Computed values

1. Pd substituted at the Nb position in non-crystalline NbN, sample mean, one value per site: RPBE on r2SCAN geometries (remark: not checked against measurements; a learned potential made the glass; some hops end in hardly any well; only 2 sites gave a value; sites were chosen for an easy hop of the host's atom) barrier to hop into a neighbouring Nb vacancy 0.10 eV